Mg₂BaAs₂O₈ (R-3, no. 148); r2SCAN+D4; hole mass (harmonic mean over directions) 1.910 m_e
GaBiSe (gallium bismuth selenide) (P2₁/m, no. 11); DFT-LDA; hole mass (harmonic mean over directions) 0.104 m_e
RbNa₂TaSe₄ (rubidium sodium tantalum selenide) (I-42m, no. 121); optB88-vdW; hole mass (harmonic mean over directions) 1.049 m_e
KBaBi intermetallic (F-43m, no. 216); DFT (r2SCAN) (remark: doubtful); hole mass (harmonic mean over directions) 1.116 m_e
MgZnHgCl₆ (magnesium zinc mercury chloride) (Cm, no. 8); r2SCAN+rVV10 (remark: doubtful); hole mass (harmonic mean over directions) 1.218 m_e
ordered CdS₀.₂Te₀.₄Se₀.₄ (P1, no. 1); BEEF-vdW; hole mass (harmonic mean over directions) 0.176 m_e; energy of mixing from Cd5STe4 and Cd5SSe4 in the I-4 structure 5.535 meV/atom
VAu₃S₃Se (R3m, no. 160); LDA+U; hole mass (harmonic mean over directions) 0.515 m_e
ordered Na₀.₅K₀.₅Se₀.₅S₀.₅ (P3m1, no. 156); rMS-RPBEl; hole mass (harmonic mean over directions) 1.462 m_e
ScSeF (C2/m, no. 12); rVV10; hole mass (harmonic mean over directions) 0.756 m_e; shear modulus (Hill average) 25.43 GPa; Young's modulus (Hill average) 68.15 GPa; Poisson's ratio (Hill average) 0.340
AlZnBTe₄ (I-4, no. 82); DFT (PBEsol) (remark: doubtful); hole mass (harmonic mean over directions) 0.659 m_e
CaAuO₂ (calcium gold oxide) (C2/m, no. 12); DFT (r2SCAN); hole mass (harmonic mean over directions) 0.633 m_e; shear modulus (Hill average) 40.45 GPa; Young's modulus (Hill average) 107.5 GPa; Poisson's ratio (Hill average) 0.329; longitudinal speed of sound in a polycrystal 4.472 km/s; transverse speed of sound in a polycrystal 2.256 km/s
KNaTe (potassium sodium telluride) (P-62m, no. 189); hybrid DFT (HSE06); hole mass (harmonic mean over directions) 0.716 m_e